| Crystal | System | Method | Remark | (+3/+2) charge transition level above the VBM of GaAs [eV] | (+1/0) charge transition level above the VBM of GaAs [eV] | (0/-1) charge transition level above the VBM of GaAs [eV] |
|---|---|---|---|---|---|---|
| missing As atom near the Al2O3/GaAs(001) interface, As-terminated on the GaAs side | 9.4 Å into the GaAs from interface 1, the upper As-terminated (001) face of GaAs against Al2O3, at a site bonded to 4 Ga | HISS | one site in one model; a metastable level in HSE06; the same calculation in HSE06 missed its lab check | 0.28 | 1.00 | 0.92 |